First-principles data

breakup of the free negative ion ReOF5⁻ into ReOF4 and F⁻ fragments by ωB97M-V//ωB97X-D3(BJ) (remark: not checked against measurements) -> energy of dissociation at 0 K 3.93 eV
gas-phase dissociation TaMeCl⁻ → TaCl⁻ + CH3 by ωB97M-V//ωB97X-D3(BJ) (remark: not checked against measurements; includes a large, rough spin-orbit shift; a ground state's spin is unsure) -> energy of dissociation at 0 K 3.08 eV